Computed values

Crystal & Case & Functional & Closest Nb···Nb contact within the cluster [Å] & Shortest distance to a surface S atom [Å] & Bader charge transfer from the cluster to the support (positive when the cluster loses electrons) [e] & net Hirshfeld spin moment of the cluster [Bohr magnetons] & Adhesion energy relative to the free cluster frozen in its supported geometry (positive = bound) [eV] \\
\hline
2-atom niobium cluster supported on monolayer HfS$_2$ in the 1T phase & most stable 3D or vertical isomer & r²SCAN+rVV10 & 2.12 & 2.53 & 0.98 & 3.0 & 2.99 \\